Computed values

Within HSE06, SnSrGeSe₄ (No. 40) is found to have a bandgap calculated with the HSE06 hybrid functional of 1.87 eV.
Sc₂Ba₃O₅Cl₂ (No. 139) was studied in HSE06, where its bandgap calculated with the HSE06 hybrid functional equals 5.20 eV.
AgCuSb2S4 (Pmn21) was studied in HSE06, where its bandgap calculated with the HSE06 hybrid functional equals 1.70 eV.
TiSe₃ (No. 59) was studied in HSE06, where its bandgap calculated with the HSE06 hybrid functional equals 0.44 eV.
RhPS (No. 198) was studied in HSE06, where its bandgap calculated with the HSE06 hybrid functional equals 2.23 eV.
Within HSE06, CrCoBa₂O₆ (No. 225) is found to have a bandgap calculated with the HSE06 hybrid functional of 1.28 eV.
Within HSE06, Li2Sr5O5 (R3m) is found to have a bandgap calculated with the HSE06 hybrid functional of 0.00 eV.
Hg₉Ag₂Sb₄I₈ (No. 81) was studied in HSE06, where its bandgap calculated with the HSE06 hybrid functional equals 1.40 eV.
Within HSE06, CoNiLi₂O₄ (No. 10) is found to have a bandgap calculated with the HSE06 hybrid functional of 1.63 eV.